Computed values

[r2SCAN] Ru diffusion along the Σ7 (321)[-111] symmetric tilt grain boundary in fcc Rh (remark: this method missed its lab check): activation energy including any defect formation (along [-111]) = 2.06 eV, activation energy including any defect formation (along [1-45]) = 2.23 eV
[RPBE] Zn diffusion along the fcc Cu Σ3[1-10](111) STGB (remark: the same calculation in r2SCAN missed its lab check): activation energy including any defect formation (along [1-10]) = 1.61 eV, activation energy including any defect formation (along [11-2]) = 1.61 eV, activation energy in the easiest direction minus the bulk's = -0.03 eV, activation energy in the easiest direction minus the bulk's, plus the segregation energy = -0.03 eV
[RPBE] Mg diffusion along the Σ5(310)[001] symmetric tilt GB in bcc Mo (remark: the same calculation in r2SCAN missed its lab check; may depend on the cell's width): activation energy including any defect formation (along [001]) = 2.80 eV, activation energy including any defect formation (along [1-30]) = 2.80 eV, activation energy in the easiest direction minus the bulk's = -1.07 eV, activation energy in the easiest direction minus the bulk's, plus the segregation energy = -1.28 eV
[RPBE] F diffusion along the Σ5 (001) twist grain boundary in fcc Ir (remark: the same calculation in r2SCAN missed its lab check): activation energy including any defect formation (along [310]) = 1.97 eV, activation energy including any defect formation (along [-130]) = 1.98 eV, activation energy in the easiest direction minus the bulk's = -0.84 eV, activation energy in the easiest direction minus the bulk's, plus the segregation energy = -2.30 eV
[r2SCAN] Mo diffusion along the coincidence interface of Ir(111) with Si-terminated 3C-SiC(111), matched at 4:3 surface cells, rotated by 30°, SiC strained by 1.9% and 1.9% (remark: this method missed its lab check; an idealized interface): activation energy including any defect formation (along [-101]) = 4.18 eV, activation energy including any defect formation (along [1-21]) = 4.18 eV, activation energy in the easiest direction minus the bulk's = -0.45 eV, activation energy in the easiest direction minus the bulk's, plus the segregation energy = -0.49 eV
[r2SCAN] F diffusion along the Σ19 (116)[1-10] symmetric tilt grain boundary in bcc W (remark: this method missed its lab check): activation energy including any defect formation (along [1-10]) = 0.80 eV, activation energy including any defect formation (along [33-1]) = 3.26 eV, activation energy in the easiest direction minus the bulk's = -0.16 eV, activation energy in the easiest direction minus the bulk's, plus the segregation energy = -4.08 eV
[r²SCAN+rVV10] H diffusion along the coincidence interface of Mo(110) with two sheets of graphene, matched at 16:22 surface cells, rotated by 6.2°, graphene strained by -0.1% and -2.6% (remark: the same calculation in r2SCAN missed its lab check; an idealized interface): activation energy including any defect formation (along [-111]) = 0.85 eV, activation energy including any defect formation (along [1-12]) = 0.85 eV, activation energy in the easiest direction minus the bulk's = 0.67 eV, activation energy in the easiest direction minus the bulk's, plus the segregation energy = -0.36 eV
[PBEsol] F diffusion along the Cu(111)/N-terminated WC-type TaN(0001) coincidence interface, matched at 4:3 surface cells, rotated by 30°, TaN strained by -0.6% and -0.6% (remark: the same calculation in r2SCAN missed its lab check; an idealized interface): activation energy including any defect formation (along [-101]) = 0.91 eV, activation energy including any defect formation (along [1-21]) = 0.91 eV